Calculated properties

Ti4Ga5Sn (space group P4/m) was studied in r2SCAN, where its bulk modulus equals 114 GPa.